{"compound": "V_O–H complex near the a-La2O3/a-SiO2 interface", "system": "1.6 Å into the amorphous SiO2 from interface 1", "method": "HSE06", "remark": "one site in one model; not checked against measurements", "binding energy of H relative to interstitial H at 3.5 Å into the amorphous SiO2, positive for bound, EF at the a-La2O3 CBM [eV]": 0.38}